Simulation summary

orthorhombic Rb2HgTiS4 [Fddd] by r2SCAN+rVV10 => mean Bader charge (Rb) 0.85 e, mean Bader charge (Hg) 0.37 e, mean Bader charge (Ti) 1.76 e, mean Bader charge (S) -0.96 e
tetragonal Ca2Pt4Sn3Sb [P-4m2] by r2SCAN => mean Bader charge (Ca) 1.48 e, mean Bader charge (Pt) -1.25 e, mean Bader charge (Sn) 0.57 e, mean Bader charge (Sb) 0.33 e
AlVO4 [P2/c] by r2SCAN => mean Bader charge (Al) 2.60 e, mean Bader charge (V) 2.40 e, mean Bader charge (O) -1.25 e
orthorhombic CuAu6Al [Cmmm] by r2SCAN => mean Bader charge (Cu) 0.40 e, mean Bader charge (Au) -0.38 e, mean Bader charge (Al) 1.91 e